DFT results

yttrium selenide fluoride [P6_3mc], using the BiSeF cell parameters by r2SCAN meta-GGA -> mean distance to the closest neighbouring atom 2.574 Å, ⟨d⟩ from the Y site to its 3 NNs 2.427 Å
ordered CuAlSe0.5S1.5 [C2], +2% [010] uniaxial strain, lateral dimensions fixed by HSE06 hybrid DFT -> mean distance to the closest neighbouring atom 2.309 Å, distance from selenium to the closest atom in its first coordination shell 2.390 Å, longest Se bond length in the first coordination shell 2.475 Å
Cs2SnHgCl6 [R-3], using the Cs2SnHgBr6 cell parameters by GGA-PBEsol -> mean distance to the closest neighbouring atom 3.004 Å, ⟨d⟩ from the Cl site to its 2 NNs 2.816 Å
LiNbO3-type magnesium titanium trioxide [R3c], -1.5% [0001] uniaxial strain, lateral dimensions fixed by r2SCAN meta-GGA -> mean distance to the closest neighbouring atom 1.892 Å, distance from titanium to the closest atom in its first coordination shell 1.858 Å, longest Ti bond length in the first coordination shell 1.858 Å
TiNbMoAl [P4mm], +5.4% [001]/[110] shear strain by r2SCAN meta-GGA -> mean distance to the closest neighbouring atom 2.666 Å, distance from aluminum to the closest atom in its first coordination shell 2.759 Å, longest Al bond length in the first coordination shell 3.269 Å
YZrLi2 [Fm-3m], using the YZrZn2 cell parameters by r2SCAN meta-GGA -> mean distance to the closest neighbouring atom 2.979 Å, ⟨d⟩ from the Li site to its 8 NNs 2.979 Å
NbBrCl [P3m1], using the VBrCl cell parameters by r²SCAN+D3(BJ) (remark: doubtful: a missing or small moment may come from starting with too little spin, or none) -> mean distance to the closest neighbouring atom 2.631 Å, ⟨d⟩ from the Nb site to its 6 NNs 2.646 Å
SrHfF6 [Fm-3m], using the CaHfF6 cell parameters by r2SCAN meta-GGA -> mean distance to the closest neighbouring atom 2.007 Å, ⟨d⟩ from the Sr site to its 6 NNs 2.286 Å
Cd2NH [R-3m], using the Ca2NH cell parameters by r2SCAN meta-GGA -> mean distance to the closest neighbouring atom 2.451 Å, ⟨d⟩ from the Cd site to its 6 NNs 2.527 Å
RhNi2Ag3 [P4/mmm], using the RhNi2Zn3 cell parameters by r2SCAN meta-GGA -> mean distance to the closest neighbouring atom 2.489 Å, ⟨d⟩ from the Ag site to its 14 NNs 2.676 Å
SrZn3Ag2 [P6/mmm], using the SrAu3Ag2 cell parameters by r2SCAN meta-GGA -> mean distance to the closest neighbouring atom 2.897 Å, ⟨d⟩ from the Zn site to its 8 NNs 2.829 Å
AuSn [P2_1/m] by r2SCAN meta-GGA (remark: doubtful: two programs disagree under PBEsol) -> mean distance to the closest neighbouring atom 2.785 Å, lattice parameter c 5.555 Å, minimum distance from Au to any other atom 2.785 Å
Y2Al [I4/mcm], using the Y2Ga cell parameters by r2SCAN meta-GGA -> mean distance to the closest neighbouring atom 3.094 Å, ⟨d⟩ from the Al site to its 10 NNs 3.115 Å
ordered Rb0.5K1.5ZnAsH [Pm], -3.6% [001] uniaxial strain, lateral dimensions fixed by r2SCAN meta-GGA -> mean distance to the closest neighbouring atom 2.320 Å, distance from arsenic to the closest atom in its first coordination shell 2.408 Å, longest As bond length in the first coordination shell 2.409 Å
MgRh5 [P-62m], using the MgCu5 cell parameters by r2SCAN meta-GGA -> mean distance to the closest neighbouring atom 2.586 Å, ⟨d⟩ from the Rh site to its 12 NNs 2.603 Å
Mg2GaSn [I4/mmm], using the Mg2AlSn cell parameters by r2SCAN meta-GGA -> mean distance to the closest neighbouring atom 3.091 Å, ⟨d⟩ from the Ga site to its 12 NNs 3.092 Å
GaAl2N3 [I-4m2], -4.5% [001] uniaxial strain, lateral dimensions fixed by r2SCAN meta-GGA -> mean distance to the closest neighbouring atom 1.873 Å, distance from aluminum to the closest atom in its first coordination shell 1.862 Å, longest Al bond length in the first coordination shell 1.868 Å
In3Te4 [R-3m], +1% biaxial strain in the (0001) plane, other dimensions held by rVV10 -> mean distance to the closest neighbouring atom 3.023 Å, distance from tellurium to the closest atom in its first coordination shell 2.954 Å, longest Te bond length in the first coordination shell 3.303 Å
NbRh3Al2 [P4/mmm], using the NbRh3Ga2 cell parameters by r2SCAN meta-GGA -> mean distance to the closest neighbouring atom 2.610 Å, ⟨d⟩ from the Al site to its 8 NNs 2.576 Å
MgCdCu2 [I4/mmm], on the lattice of MgAgCu2 by r2SCAN meta-GGA -> mean distance to the closest neighbouring atom 2.733 Å, ⟨d⟩ from the Cd site to its 12 NNs 2.734 Å
Hf2ScN [P6_3/mmc], using the Hf2InN cell parameters by r2SCAN meta-GGA -> mean distance to the closest neighbouring atom 2.451 Å, ⟨d⟩ from the Sc site to its 12 NNs 3.161 Å
TaSeS [P2/m], using the PtSeS cell parameters by r²SCAN+rVV10 -> mean distance to the closest neighbouring atom 2.527 Å, ⟨d⟩ from the Ta site to its 6 NNs 2.549 Å
Mg3Y6Al2In [Immm], +4.5% shear strain between [010] and [001] by r2SCAN meta-GGA -> mean distance to the closest neighbouring atom 3.127 Å, distance from magnesium to the closest atom in its first coordination shell 3.122 Å, longest Mg bond length in the first coordination shell 3.299 Å
BaNi2Cd [R-3m], using the BaRh2Cd cell parameters by r2SCAN meta-GGA -> mean distance to the closest neighbouring atom 2.740 Å, ⟨d⟩ from the Ni site to its 7 NNs 2.726 Å
La2AgC [R-3m], on the lattice of Y2AgC by r2SCAN meta-GGA -> mean distance to the closest neighbouring atom 2.674 Å, ⟨d⟩ from the La site to its 3 NNs 2.550 Å
RbBeSb [P-6m2], using the KBeSb cell parameters by r2SCAN meta-GGA -> mean distance to the closest neighbouring atom 2.838 Å, ⟨d⟩ from the Rb site to its 12 NNs 3.647 Å
Hf2Ge [I4/mcm], +4.5% shear strain between [001] and [110] by r2SCAN meta-GGA -> mean distance to the closest neighbouring atom 2.743 Å, distance from hafnium to the closest atom in its first coordination shell 2.780 Å, longest Hf bond length in the first coordination shell 3.535 Å
Lu2AuCuGe2 [P3m1], using the Y2AuCuGe2 cell parameters by GGA-PBEsol -> mean distance to the closest neighbouring atom 2.679 Å, ⟨d⟩ from the Lu site to its 14 NNs 3.152 Å
barium fluorogermanate [Fm-3m], using the BaSnF6 cell parameters by r2SCAN meta-GGA -> mean distance to the closest neighbouring atom 1.935 Å, ⟨d⟩ from the Ge site to its 6 NNs 1.821 Å
Pb3MgS2Se2 [R-3m], using the Pb3CdS2Se2 cell parameters by HSE06 hybrid DFT -> mean distance to the closest neighbouring atom 2.939 Å, ⟨d⟩ from the Mg site to its 6 NNs 2.772 Å
SrPdH6 [R-3m], using the SrNiH6 cell parameters by r2SCAN meta-GGA -> mean distance to the closest neighbouring atom 1.734 Å, ⟨d⟩ from the Pd site to its 6 NNs 1.612 Å
strontium selenate [I4_1/a], -2.25% equibiaxial strain in (001), other strain components zero by r2SCAN meta-GGA -> mean distance to the closest neighbouring atom 1.791 Å, distance from selenium to the closest atom in its first coordination shell 1.641 Å, longest Se bond length in the first coordination shell 1.641 Å